We ran PBEsol on ordered Mg<sub>0.75</sub>Zn<sub>0.25</sub>O in R-3m, #166 (uniaxial strain ∥ [0001]: +1%) and found that its volume is 9.6 Å³ per atom.
We ran r2SCAN on ordered Si<sub>0.5</sub>Sn<sub>0.5</sub> in P3m1, #156 and found that its bulk modulus is 64 GPa.
We ran PET-OMat-S (machine-learned potential) on TiCrN<sub>2</sub> in P3m1, #156 and found that its volume is 9.2 Å³ per atom.
We ran PBE on CdHgZnSe<sub>3</sub> in P3m1, #156 and found that its formation energy is -0.48 eV per atom.